r2SCAN+rVV10 gives the etch step *ReF4 + *F → ReF5(g) (the Re is an adatom, and takes F from the terrace) on Re(0001) with 3.8 F per nm² on its terrace (1.05 nm² cell) (remark: not checked against measurements) a ΔE_rxn before desorption of the products of 0.96 eV and a reaction energy to the most stable adsorbed product state found of 0.24 eV. r2SCAN+rVV10 predicts that the reaction MoCl5 → MoCl4* + Cl* (dissociative adsorption) on Ag(111) clean surface (1.15 nm² supercell) (remark: this method missed its lab check on barriers) has a transition-state energy relative to the adsorbed state of 0.41 eV, a ΔE‡ measured from the infinitely separated reactants of -2.72 eV and a reverse barrier of 0.55 eV. r2SCAN+rVV10 gives a shorted capacitor of tetragonal (P4mm) BaTiO3 (001) between Pt(001) electrodes (17 cation planes thick, ending in BaO, fcc Pt strained to fit the film, abrupt single-domain model, with Sr in place of all the outermost cations at its top interface, polarized toward the top interface, planes counted from the interface that the polarization points away from) (remark: not checked against measurements) a g(EF) for cation layer 7 of 7.5e-07 per eV per cation, a g(EF) for cation layer 8 of 9.6e-06 per eV per cation, a g(EF) for cation layer 9 of 6.2e-08 per eV per cation, a g(EF) for cation layer 10 of 4.5e-06 per eV per cation, a g(EF) for cation layer 11 of 8e-08 per eV per cation and a g(EF) for cation layer 12 of 4.7e-05 per eV per cation. harmonic transition-state theory on RPBE//rev-vdW-DF2 gives the reaction Si2Cl6* → SiCl2SiCl3* + Cl* on Si-terminated tetragonal MoSi2(112) precovered with 1.8 C6H6 per nm² (1.65 nm² cell) (remark: may be too fast, as any rise to the separated fragments isn't counted) a log10 of the reactive sticking probability at 300 °C, assuming no blocking by the layer of -15.9. r²SCAN gives a Zn atom (bonded to 4 O at 1.97 to 2.03 Å) in amorphous indium gallium zinc oxide with an atomic ratio of In:Ga:Zn = 2:1:3 (non-defective cell, melt-quench realization 4) (remark: such values missed their lab check; a learned potential made the glass) a ⁶⁷Zn NQCC (C_Q) of -4.0 MHz and an asymmetry ηQ of the quadrupole coupling tensor of 0.63. PBEsol predicts that tetragonal P42/nmc HfO2 with Mg and W substituting 6.25% and 6.25% of the cations, respectively (zero stress, one Hf28Mg2W2O64 special quasirandom structure (SQS)) (remark: not checked against measurements; the tetragonal cell is distorted, and is tetragonal only on average) has a min(apc, bpc, cpc) of 5.040 angstrom, a length of the middle pseudocubic axis of 5.050 angstrom and a longest cell edge in the pseudocubic setting of 5.218 angstrom. harmonic transition-state theory on rev-vdW-DF2 predicts that BCl2* → BCl* + Cl* on Rh(100) (remark: this method missed its lab check on barriers; no saddle was found on the path) has a log₁₀ of the forward rate constant kf (s⁻¹) at 200 °C of 10.8, a log₁₀ of the forward rate constant kf (s⁻¹) at 300 °C of 11.4, a log₁₀ of the forward rate constant kf (s⁻¹) at 400 °C of 11.8 and a log10 of the reverse rate constant in s⁻¹ at 300 °C, per site at unit coverages of 0.5. HSE06-D3(BJ)//r2SCAN+rVV10 with a ωB97M-V cluster correction gives the etch step (*O)2SiF2 + HF(g) + NH3(g) → (*O)SiF3 + *OH + NH3(g) (HF breaking the Si-O back bond, with NH3 as the proton's relay; once the site has reacted with 2 HF) on bare α-quartz SiO2(0001) closed by siloxane bridges (cell area 1.44 nm²) (remark: r2SCAN+rVV10 missed its lab check on barriers; a barrierless path may exist; a higher saddle may lie on the way; the saddle covers only a later part of the step) an activation energy relative to the start of the reaction path of 0.35 eV and a transition-state energy minus the sum of the isolated reactant energies of -0.91 eV. HSE06 gives a bismuth atom occupying a hafnium lattice site in HZO (HfZrO4) (space group #4) (alloy with ordered site occupancies) (remark: spin-orbit coupling matters here, and is left out; the host's gap may be too narrow; this method missed its lab check) a (+1/-1) defect level above the top of the valence band of 1.99 eV and a (+1/-1) defect level below the bottom of the conduction band of 3.75 eV. r2SCAN+rVV10 gives the removal of one surface atom as NH3(g) on GaN(10-10) with one NH2 on each top Ga and one H on each top N, after adsorption of 6.1 HCl per nm² (0.99 nm² supercell) (remark: not checked against measurements; an upper bound) an energy required for removal at the least strongly held site found, any ligands being taken from the surface of 0.71 eV. r2SCAN on r2SCAN+rVV10 geometries predicts that the reaction Sn-O + H2O → Sn-OH + H-O of one molecule with one Sn-O bond in vitreous SnO2 (attack on Sn bonded to 7 O, cleaving one typical 2.04 Å bond to O that links 3 Sn, at 109° and 133° to that bond) (remark: barely checked against measurements; a learned potential made the glass; probably about 0.2 eV too low, to judge by coupled cluster on molecules; the search is unsure in glasses with a metal) has a TS energy (relative to the isolated molecule and bare glass) of 2.59 eV. r²SCAN predicts that cleavage fracture on (111) planes in magnesia (MgO) (space group #225) (cleaved between atomic layers 1.21 Å apart, one surface O-terminated and the other Mg-terminated) (remark: on a k-mesh that may miss the band edges) has a calculated band gap at a rigid opening of 1.4 Å of 0.00 eV, a calculated band gap at a rigid opening of 1.9 Å of 0.00 eV, a calculated band gap at a rigid opening of 2.6 Å of 0.00 eV and a calculated band gap at a rigid opening of 3.6 Å of 0.00 eV. ωB97M-V//ωB97X-D3(BJ) predicts that the homogeneous gas-phase protolytic reaction between Hf(NH2)2I2 and NH3 producing Hf(NH2)3I and HI (remark: this method missed its lab check on transition metals' reaction enthalpies) has an enthalpy of reaction at 298 K of 72.6 kJ/mol, a free enthalpy of reaction ΔrG at 100 °C and 1 bar of 73.8 kJ/mol, a free enthalpy of reaction ΔrG at 200 °C and 1 bar of 73.2 kJ/mol, a free enthalpy of reaction ΔrG at 300 °C and 1 bar of 72.2 kJ/mol and a free enthalpy of reaction ΔrG at 400 °C and 1 bar of 71.0 kJ/mol. TASK gives a regular Si-Si bond with added H and F near the interface of Si4O5N2 on Si(001) (1.0 Å deep in Si, measured from interface 1) (remark: one site in one model; one charge is only metastable; the same calculation in HSE06 missed its lab check) an ε(+2/0) − E_VBM, Si of -0.40 eV. RPBE at r2SCAN's lattice gives a defect pair of a titanium atom occupying a hafnium lattice site and a sulfur atom occupying an oxygen lattice site in baddeleyite-type hafnia (q = +4, 3-coordinate O site, point group C1) an average S–O bond length over 2 bonds to the defect S of 1.596 angstrom. r²SCAN predicts that a defect pair of an yttrium monovacancy and an aluminum atom occupying an yttrium lattice site in cubic yttria (space group #206) (charge -3, on the Y site with 6 O at 2.28 Å and the Y site with 6 O at 2.25 to 2.33 Å, atom: Al with 4 O at 1.77 to 1.87 Å, part of the defect) has a QTAIM atomic charge of Al in the ground state of 2.47 e. rev-vdW-DF2 gives an ordered monolayer of the phosphonic acid C8H19O3P (R-PO(OH)2 → RPO3H* + ½ H2, R = octyl) on adsorbate-free ZrN(100) (3.18 × 10¹⁴ molecules/cm², 1 per cell) (remark: this kind of calculation missed its lab check; such tilts were far too large) a tilt angle of the tails relative to the surface normal of 56 °. r2SCAN+rVV10 predicts that the reaction AsH3(g) → AsH2* + H* (dissociative adsorption; AsH2 goes to the Ga atom and H to the Sb atom) at two bonded surface atoms (bare Ga and bare Sb) on bare GaSb(110) surface (1.58 nm² supercell) has a product-state bond length of the newly formed As–Ga bond of 2.44 angstrom and a product-state bond length of the newly formed H–Sb bond of 1.77 angstrom. r2SCAN + one-dimensional multiphonon theory with HSE06 coupling gives Al on Si's site next to Si on C's site in 4H-SiC (space group P63mc) (on the quasi-cubic site of C and the quasi-cubic site of Si, net spin 0 μB at charge +1 and 1 μB at charge 0) (remark: such values missed their lab check badly, and real capture can be far faster) a direct nonradiative multiphonon hole capture cross section at T = 300 K, initial charge state 0 of 7e-17 cm². DD-RSH-CAM gives Pb on La's site in cubic La2O3 (space group Ia-3) (on the 8a site with 6 O neighbours at a mean 2.45 Å) a nearest-neighbour Pb–O distance, charge state +1 of 2.22 angstrom, a displacement of Pb from the lattice site in charge state +1 of 0.01 angstrom, a nearest-neighbour Pb–O distance, charge state -1 of 2.56 angstrom, a displacement of Pb from the lattice site in charge state -1 of 0.03 angstrom, a nearest-neighbour Pb–O distance, charge state -2 of 2.54 angstrom and a displacement of Pb from the lattice site in charge state -2 of 0.44 angstrom. HSE06 gives a Ga dangling bond (backed by two As and one O) with added OH near the interface of Al2O3 on Ga-terminated GaAs(001) (GaAs side, 0.7 Å from interface 1, i.e. the upper (001) face of GaAs with cation termination meeting Al2O3) (remark: one site in one model; shallow levels aren't counted; a lower structure may be missing; the passivant also bonds to other atoms; its depth differs with its charge) a stable charge state q for EF anywhere in the GaAs band gap of 0.00 e. LC-ωPBE-D3(BJ)/SMD//B3LYP-D4 with no outer waters predicts that the aqueous conversion of [Ti(C2H8O7P2)(OH)2(H2O)2]²⁺ (octahedral, singlet, ligand bound by 2 phosphoryl O, protonated at alcohol O and phosphoryl O ×4) to [Ti(C2H6O7P2)(H2O)5]²⁺ (pentagonal bipyramidal, singlet, ligand bound by 2 phosphoryl O, protonated at alcohol O and phosphoryl O ×2) (balanced by liquid water; ligand, in any protonation state: 1-hydroxyethane-1,1-diphosphonate) (remark: not checked against measurements) has a standard Gibbs free energy change at 25 °C of 44.1 kJ/mol. r²SCAN predicts that an O atom (bonded to 3 In at 2.06 to 2.13 Å) in In-Zn-O in the amorphous phase (In:Zn at. ratio 5:1) (non-defective cell, melt-quench realization 6) (remark: such values missed their lab check; a learned potential made the glass) has a ¹⁷O NMR quadrupolar coupling parameter C_Q of 3.83 MHz and an asymmetry ηQ of the quadrupole coupling tensor of 0.17. r2SCAN on r2SCAN+rVV10 geometries gives a surface Mo atom (bonded to 10 Mo, and to 2 C of the adsorbate; 0.1 Å above the adsorbate-free surface's top heavy atom; one of 3 alike) beside the adsorbed product of the step CoCp2 → Co(C5H5)* + C5H5* on clean Mo(110) surface (adsorbed at an areal density of 0.89/nm²) (remark: the product may have lower forms) an atoms-in-molecules (AIM) charge on Mo in the ground state of 0.19 e, a net Bader charge of the core-ionized molybdenum atom, core-hole charge included of -0.26 e and a spread of the Mo 3d5/2 initial-state shifts across like atoms (highest minus lowest) of 0.22 eV.